DFT results

formula, space group, theory, result, measured
AgAsS₃Zn, Cc, r2SCAN meta-GGA, "n for E ∥ (θ = 38° from z, φ = 0° from x) 2.574; nb 2.743; n for E ∥ (θ = 52° from z, φ = 180° from x) 2.818", -
WTe₂ (tungsten telluride), P6̄m2, r2SCAN meta-GGA, n (E ⊥ c) 4.119; index of refraction for c-polarized light 2.583, -
langasite-type BNGS, -, r2SCAN meta-GGA, n (E ⊥ c) 1.820; index of refraction for c-polarized light 1.876, -
Cd2TeSe, P-4m2, r2SCAN meta-GGA, n (E ⊥ c) 2.667; index of refraction for c-polarized light 2.664, -
ZnTe (zinc telluride), P6₃mc, r2SCAN meta-GGA, n (E ⊥ c) 2.788; index of refraction for c-polarized light 2.793, "ZnTe (cubic, point group -43m, F-43m): refractive index 3.06 (single crystal, at 589 nm); ZnTe (zincblende, F-43m): refractive index 3.06 (single crystal, at 589 nm, 298 K)"
GeIn₂Te₄, I4̄, r2SCAN meta-GGA, n (E ⊥ c) 3.287; index of refraction for c-polarized light 3.299, -
ZnIn₂Te₄ (zinc indium telluride), I4̄2m, r2SCAN meta-GGA, n (E ⊥ c) 2.956; index of refraction for c-polarized light 2.966, -
CaLa₂S₄ (calcium lanthanum sulfide), I4̄2d, r2SCAN meta-GGA, n (E ⊥ c) 2.570; index of refraction for c-polarized light 2.584, "CaLa2S4 (I-43d): refractive index 2.6 (single crystal, long-wavelength electronic limit n_inf, extrapolated)"